Computed values

ωB97M-V/C-PCM//B3LYP-D4 predicts that the aqueous cleavage of the Al-N bond of Al(OH)2(H2O)-NHAl(OH)2(H2O) (a cluster model of AlN) by H2SO4 (3 further explicit waters, etchant at 1 mol/L, its parts already together, a path on which the metal first binds the new group) (remark: this method missed its lab check; includes the metal's uptake of water; the metal may hold too few waters; forms with a further bridge, which can be much lower, were left out) has a ΔG of the reactant complex vs. separated reactants (25 °C) of -47.1 kJ mol⁻¹, a relative Gibbs energy of TS1 (Al-O bond forming and H transfer, 25 °C, separated reactants taken as zero) of -42.2 kJ mol⁻¹, a ΔG(INT) relative to isolated reactants (bond unbroken, new metal-bound group other than H₂O, T = 25 °C) of -119.0 kJ mol⁻¹, a Gibbs free energy of TS2 (Al–N bond cleavage) relative to the separated reactants at 25 °C of -25.3 kJ mol⁻¹ and a ΔG of the product complex vs. separated reactants (25 °C) of -113.3 kJ mol⁻¹.
RPBE//rev-vdW-DF2 gives the reaction SiHCl* → SiCl* + H* on Si-terminated ZrSi2(021) (axes c < a < b) (remark: not checked against measurements) a reaction energy with each species adsorbed separately of -0.62 eV.
B3LYP-D4/C-PCM gives TS2 for Al–Sb bond cleavage in Al(OH)2(H2O)-SbH2 (AlSb cluster model) by aqueous OH⁻ (3 further explicit waters, etchant at 1 mol/L, hydrolysis; at this point: H transfer) an Al–Sb distance to the leaving group of 4.291 angstrom and an imaginary frequency magnitude of 1292 cm-1.
r2SCAN+rVV10//rev-vdW-DF2 gives WOF4 adsorbed on W(110) (remark: the same calculation in rev-vdW-DF2 missed its lab check) an adsorption energy, with more negative values meaning stronger binding of -3.40 eV and a ΔE_form (ref. W(s), HF(g), H2O(g), H2(g)) of -5.48 eV.
harmonic transition-state theory on RPBE//rev-vdW-DF2 gives SiBrCl_ads → SiCl_ads + Br_ads on silicon-terminated tetragonal MoSi2(112) (remark: the surface itself rearranges) a log10(k_rev/s⁻¹) at 300 °C, per site at unit coverages of 7.0.
harmonic transition-state theory on r2SCAN+rVV10//rev-vdW-DF2 gives the reaction MoH2Cp2* → MoHCp2* + H* on Mo(110) precovered with 1.1 (Cp) per nm² (1.75 nm² cell) (remark: the same calculation in rev-vdW-DF2 missed its lab check on clean surfaces' barriers; it may split as it lands; the barrier may be far too high, as the path may not begin at the reactant's lowest pose; only an estimate, as no saddle converged; may be too fast, as any rise to the separated fragments isn't counted) a log10(k_1/s⁻¹), forward step, T = 200 °C of 9.4, a log10(k_1/s⁻¹), forward step, T = 300 °C of 10.2 and a log10(k_1/s⁻¹), forward step, T = 400 °C of 10.8.
r²SCAN predicts that an O atom (bonded to 4 Zn; 3.17 Å from the defect) at an O vacancy (charge +2; the missing O was bonded to 1 In and 3 Zn; nearest metals In at 2.1 Å, Zn at 2.3 Å, Zn at 2.7 Å, Zn at 3.1 Å and Zn at 3.2 Å) in In-Zn-O in the amorphous phase (In:Zn at. ratio 1:3) (remark: such values missed their lab check; a learned potential made the glass; the sign means little, as η is near 1) has a ¹⁷O NMR quadrupolar coupling parameter C_Q of -2.35 MHz and a η (EFG) of 0.96.
r²SCAN predicts that a Gd substitutional on Ta in B-tantalum(V) oxide in C2/c has a number of unpaired electrons outside 4f shells in charge state 0 of 0.0, a number of unpaired electrons outside 4f shells in charge state -1 of 1 and a number of unpaired electrons outside 4f shells in charge state -2 of 0.0.